Simulation summary

* CoHf2Ni6 (space group C2/m): DFT-r2SCAN electronic density of states at the Fermi level N(E_F) 0.78 per eV per atom
* Au2GeMg (space group P2_1/m): DFT-r2SCAN electronic density of states at the Fermi level N(E_F) 0.30 per eV per atom
* Pt2RhZn8 (space group Immm): DFT-r2SCAN electronic density of states at the Fermi level N(E_F) 0.32 per eV per atom
* ordered NiRhGe0.5Si0.5 (space group Pmc2_1): DFT-r2SCAN electronic density of states at the Fermi level N(E_F) 0.65 per eV per atom